DFT results

We ran r²SCAN+rVV10 on rescaled r²SCAN geometries on He trapped at a vacancy of W in WN [Pm-3m] (remark: not checked against measurements) and found that its log10 of the vacancy-to-host-atom ratio at which half of the helium is trapped at 100 °C is -4.3, its log10 of the vacancy-to-host-atom ratio at which half of the helium is trapped at 400 °C is -2.8 and its log10 of the vacancy-to-host-atom ratio at which half of the helium is trapped at 800 °C is -2.2.